Mo2WTe6 in Cmcm, No. 63 by r2SCAN meta-GGA -> ε_∞ (r2SCAN) 15.09